First-principles data

r2SCAN predicts that an As dopant on an O site (As_O) in β-gallia in C2/m (three-coordinate oxygen site adjoining two Ga-centered tetrahedra, defect charge +1) has a minimum arsenic–oxygen separation r_min of 1.94 Å, a bond-stretching force constant k between As and its nearest O neighbor of 8.0 eV/Å², an As–Ga distance to the 3 nearest Ga neighbors of 2.28 Å and a radial force constant k_r between As and each of its 3 nearest Ga neighbours of 13.0 eV/Å².
PBEsol gives an As dopant on an In site (As_In) in IGZO (ZnInGaO₄) in R3m (ordered approximant, zero net defect charge) a 5th to 6th shortest As–O interatomic distance of 2.21 Å and an As–O stretching force constant for the 5th to 6th nearest O atoms of -0.3 eV/Å².
HSE06 predicts that an As dopant on an In site (As_In) in c-indium sesquioxide (In position of site symmetry S₆, defect charge +2) has an As–O distance to the 6 nearest O neighbors of 1.88 Å and a radial force constant k_r between As and each of its 6 nearest O neighbours of 4.6 eV/Å².
PBEsol predicts that an As dopant on a Hf site (As_Hf) in monoclinic hafnium dioxide (q = -1) has a 7th shortest As–O interatomic distance of 2.61 Å and an As–O stretching force constant for the 7th nearest O atom of -0.9 eV/Å².